At the r2SCAN meta-GGA level, ScInTeO6 in No. 149 shows an electric field gradient V_zz at Sc of -0.047 ×10²¹ V/m², a η of the EFG at Sc of 0.00, a Sc quadrupolar coupling constant C_Q (absolute value) of 0.252 MHz, a highest zero-field quadrupole resonance frequency of the Sc nuclei of 0.054 MHz, an electric field gradient V_zz at In of 7.66 ×10²¹ V/m² and a η of the EFG at In of 0.00.
At the r2SCAN meta-GGA level, NbNi6Al in No. 123 shows an average net Bader charge per Nb atom of 1.29 e, an average net Bader charge per Ni atom of -0.54 e and an average net Bader charge per Al atom of 1.97 e.
According to r²SCAN+rVV10, Cr2S2IBr in No. 25 has a mean atomic volume of 23.9 Å³ per atom.
At the r2SCAN meta-GGA level, LaZn3P3 in No. 62 shows an electric field gradient V_zz at La of 6.51 ×10²¹ V/m², a η of the EFG at La of 0.64, a La quadrupolar coupling constant C_Q (absolute value) of 32.4 MHz and a highest zero-field quadrupole resonance frequency of the La nuclei of 6.65 MHz.
According to r2SCAN meta-GGA, YPaS3 in No. 62 has a formation energy per atom of -2.13 eV atom⁻¹.
According to r²SCAN+U, Ag2CoF4 in No. 61 has a distance to the convex hull of 25 meV per atom and a density of 6.10 g/cc.
At the r2SCAN meta-GGA level, Sc2MgTiC in P4/mmm shows a ħω_p (intraband, unscreened) of 1.86 eV, a minimum unscreened ħω_p over polarizations of 1.46 eV, a lowest-energy plasmon of 13.94 eV, an α_s (opaque sample) of 52 %, a luminous transmittance of a 10 nm thick film of 28 % and a hyperbolic spectral bandwidth Δ(ħω) of 0.00 eV.
According to r²SCAN+U, Co2(PO4)(OH) in No. 58 has a distance to the convex hull of 0.0 meV per atom and a density of 3.77 g/cc.
According to r²SCAN shifted to the HSE06 gap, Li2ErTmS4 in No. 10 has a refractive index at 589 nm normal to the bc plane of 2.35, a refractive index at 589 nm for light polarized along b of 2.47 and an index of refraction for c-polarized light (589 nm) of 2.47.
According to r2SCAN meta-GGA, Y2Pd5Zn2In in No. 127 has a lightness in the CIE L*a*b* color space of 82, a redness (a*) of -1, a b* of 11 and a C* value in CIELAB color space of 11.
According to r²SCAN+U+rVV10, KLiCo2Cl6 in No. 15 has a n(K 3p) per atom summed over filled states of 6.0, a normalized first moment of the occupied K 3p projected density of states about the VBM of -11.66 eV, a n(Co 3d) per atom summed over filled states of 7.2, a normalized first moment of the occupied Co 3d projected density of states about the VBM of -2.96 eV, a n(Cl 3p) per atom summed over filled states of 5.7 and a normalized first moment of the occupied Cl 3p projected density of states about the VBM of -1.84 eV.
At the r²SCAN+rVV10 level, Ba2CaAg3Sb4 in P-4m2 shows an ω_p of 3.98 eV, a √⟨v_F²⟩ of 12.2 ×10⁵ m/s, a ρ_0λ product of 39.8 ×10⁻¹⁶ Ω m², an ω_p,min of 0.19 eV, a Drude plasma energy (maximum over directions) of 4.87 eV and a ρλ along the most favorable axis of 26.6 ×10⁻¹⁶ Ω m².
According to r²SCAN + spin-orbit coupling, BaCa2O3 in P-3m1 has a spin-orbit split-off energy of 0.060 eV, a SOC-induced valence-band spin splitting of 0.00 meV, a valence-band spin-splitting coefficient α of 0.00 eV Å, a conduction-band spin splitting of 0.00 meV and a coefficient α of the linear-in-k spin splitting in the conduction band of 0.00 eV Å.
At the r2SCAN meta-GGA level, ErWO4Cl in No. 12 shows a hole effective mass along [001] of 0.56 m_0.
According to r²SCAN+rVV10, Y4SbP2 in No. 63 has an average net Bader charge per Y atom of 1.57 e, an average net Bader charge per Sb atom of -1.99 e and an average net Bader charge per P atom of -2.14 e.
At the r²SCAN+rVV10 level, BiNi2Te2 in P63/mmc shows an ε″ (interband, 3 eV) of 15 and an ε″ (interband, 5 eV) of 8.1.